Task: estimate the DFT (r2SCAN) result for BaTi₁₅C₁₂O₆ (P6₃/mcm).
Answer: surface energy for the energetically favored orientation and termination 0.79 J/m² and work function ϕ of the energetically favoured termination of the easiest-to-form crystal face 1.26 eV

Task: estimate the r²SCAN+rVV10 result for La₃Pd₄Ge₄ (lanthanum palladium germanide) (Immm).
Answer: surface energy for the energetically favored orientation and termination 1.22 J/m²

Task: estimate the r²SCAN+rVV10 result for CaY₆ThON₇ (P4/mmm).
Answer: surface energy for the energetically favored orientation and termination 0.96 J/m²

Task: estimate the DFT (r2SCAN) result for CsNi₂B₂ (cesium nickel boride) (C2/m).
Answer: surface energy for the energetically favored orientation and termination 0.26 J/m² and work function ϕ of the energetically favoured termination of the easiest-to-form crystal face 1.66 eV

Task: estimate the r²SCAN+rVV10 result for RbLa7Al4Si4As2Te2 (R-3m).
Answer: surface energy for the energetically favored orientation and termination 0.54 J/m²

Q: What does DFT (r2SCAN) give for Mn₄AlB₅ (manganese aluminum boride) (Pmmm) (element: Al)?
A: The surface energy for the energetically favored orientation and termination is 1.64 J/m², the work function ϕ of the energetically favoured termination of the easiest-to-form crystal face is 3.99 eV and the aluminum share of the lowest-energy facet viewed down the surface normal is 88 %.

Q: What does r²SCAN+rVV10 give for NaLi₂Ti₈Ga₇Al₂ (P4/nmm)?
A: The surface energy for the energetically favored orientation and termination is 0.22 J/m² and the work function ϕ of the energetically favoured termination of the easiest-to-form crystal face is 2.48 eV.

Q: What does DFT (r2SCAN) give for CsTa₂Se₄ (cesium tantalum selenide) (Pmm2)?
A: The surface energy for the energetically favored orientation and termination is 0.19 J/m² and the work function ϕ of the energetically favoured termination of the easiest-to-form crystal face is 2.48 eV.

Task: estimate the DFT (r2SCAN) result for Hf₂Fe₃Si (hafnium iron silicide) (P6₃/mmc) (element: Si).
Answer: surface energy for the energetically favored orientation and termination 2.19 J/m² and silicon share of the lowest-energy facet viewed down the surface normal 34 %

Task: estimate the DFT (PBEsol) result for Ba3YIn2O4 (P21/m).
Answer: surface energy for the energetically favored orientation and termination 0.38 J/m² and work function ϕ of the energetically favoured termination of the easiest-to-form crystal face 1.13 eV

Q: What does DFT (PBEsol) give for Ti₄SiB₇ (Cmcm) (element: Si)?
A: The surface energy for the energetically favored orientation and termination is 1.72 J/m², the work function ϕ of the energetically favoured termination of the easiest-to-form crystal face is 4.37 eV and the silicon share of the lowest-energy facet viewed down the surface normal is 82 %.

Q: What does DFT (r2SCAN) give for Pd9Zn8Si2 (P4/mmm) (element: Si)?
A: The surface energy for the energetically favored orientation and termination is 1.02 J/m², the work function ϕ of the energetically favoured termination of the easiest-to-form crystal face is 4.77 eV and the silicon share of the lowest-energy facet viewed down the surface normal is 57 %.

Task: estimate the DFT (r2SCAN) result for intermetallic Ba₂Mg₄Ni₆Cu₃ (R3̄m).
Answer: surface energy for the energetically favored orientation and termination 0.13 J/m² and work function ϕ of the energetically favoured termination of the easiest-to-form crystal face 1.93 eV

Q: What does DFT (r2SCAN) give for Ac₃AsS₂ (I4/mmm)?
A: The surface energy for the energetically favored orientation and termination is 0.57 J/m² and the work function ϕ of the energetically favoured termination of the easiest-to-form crystal face is 1.64 eV.

Q: What does r²SCAN+rVV10 give for BaNiGeO (P4/nmm)?
A: The surface energy for the energetically favored orientation and termination is 0.60 J/m² and the work function ϕ of the energetically favoured termination of the easiest-to-form crystal face is 1.30 eV.

Q: What does DFT (r2SCAN) give for BaTi9C6O6 (C2/m)?
A: The surface energy for the energetically favored orientation and termination is 0.81 J/m² and the work function ϕ of the energetically favoured termination of the easiest-to-form crystal face is 1.33 eV.

Task: estimate the DFT (r2SCAN) result for BaMn2Co4As4 (I4/mmm).
Answer: surface energy for the energetically favored orientation and termination 0.75 J/m² and work function ϕ of the energetically favoured termination of the easiest-to-form crystal face 1.78 eV

Q: What does DFT (r2SCAN) give for Sc₃ON₂ (P6₃/mmc)?
A: The surface energy for the energetically favored orientation and termination is 1.90 J/m² and the work function ϕ of the energetically favoured termination of the easiest-to-form crystal face is 3.73 eV.

Q: What does DFT (PBEsol) give for Ti₁₀Si₃B₁₇ (Cmcm) (element: Si)?
A: The surface energy for the energetically favored orientation and termination is 1.74 J/m², the work function ϕ of the energetically favoured termination of the easiest-to-form crystal face is 4.73 eV and the silicon share of the lowest-energy facet viewed down the surface normal is 100 %.

Task: estimate the DFT (r2SCAN) result for Y7ThN8 (P4/mmm).
Answer: surface energy for the energetically favored orientation and termination 1.02 J/m² and work function ϕ of the energetically favoured termination of the easiest-to-form crystal face 1.61 eV

Q: What does DFT (r2SCAN) give for BaTh₂N₃ (barium thorium nitride) (C2/m)?
A: The surface energy for the energetically favored orientation and termination is 0.69 J/m² and the work function ϕ of the energetically favoured termination of the easiest-to-form crystal face is 2.47 eV.

Task: estimate the DFT (r2SCAN) result for YScSiS (Cmcm).
Answer: surface energy for the energetically favored orientation and termination 0.55 J/m² and work function ϕ of the energetically favoured termination of the easiest-to-form crystal face 2.59 eV

Task: estimate the DFT (PBEsol) result for Cu₇Al₂O₁₀ (copper aluminum oxide) (C2/m).
Answer: surface energy for the energetically favored orientation and termination 0.58 J/m² and work function ϕ of the energetically favoured termination of the easiest-to-form crystal face 5.08 eV

Q: What does DFT (r2SCAN) give for D88 Ti₅Si₃?
A: The surface energy for the energetically favored orientation and termination is 2.01 J/m², the work function ϕ of the energetically favoured termination of the easiest-to-form crystal face is 4.36 eV and the silicon share of the lowest-energy facet viewed down the surface normal is 45 %.

Task: estimate the DFT (r2SCAN) result for Y₅HfN₆ (yttrium hafnium nitride) (C2/m).
Answer: surface energy for the energetically favored orientation and termination 1.22 J/m² and work function ϕ of the energetically favoured termination of the easiest-to-form crystal face 1.82 eV

Q: What does r²SCAN+rVV10 give for RbK2Sc9Te12 (P-31m)?
A: The surface energy for the energetically favored orientation and termination is 0.40 J/m².

Q: What does DFT (r2SCAN) give for BaGaThTiN3 (Cmcm)?
A: The surface energy for the energetically favored orientation and termination is 0.46 J/m² and the work function ϕ of the energetically favoured termination of the easiest-to-form crystal face is 1.99 eV.

Task: estimate the DFT (r2SCAN) result for tetragonal Pt₂Si.
Answer: surface energy for the energetically favored orientation and termination 1.53 J/m², work function ϕ of the energetically favoured termination of the easiest-to-form crystal face 5.07 eV and platinum share of the lowest-energy facet viewed down the surface normal 69 %

Task: estimate the r²SCAN+rVV10 result for Sb₈Te₉ (R3̄m).
Answer: surface energy for the energetically favored orientation and termination 0.14 J/m² and work function ϕ of the energetically favoured termination of the easiest-to-form crystal face 4.44 eV

Task: estimate the r²SCAN+rVV10 result for CaHf₂N₃ (calcium hafnium nitride) (P3̄m1).
Answer: surface energy for the energetically favored orientation and termination 1.62 J/m² and work function ϕ of the energetically favoured termination of the easiest-to-form crystal face 1.84 eV

Q: What does r²SCAN+rVV10 give for Ac₂SbTe (P4/mmm)?
A: The surface energy for the energetically favored orientation and termination is 0.54 J/m² and the work function ϕ of the energetically favoured termination of the easiest-to-form crystal face is 2.46 eV.

Q: What does DFT (r2SCAN) give for Sc₅Si₃ (scandium silicide) (P6₃/mcm) (element: Si)?
A: The surface energy for the energetically favored orientation and termination is 1.41 J/m² and the silicon share of the lowest-energy facet viewed down the surface normal is 38 %.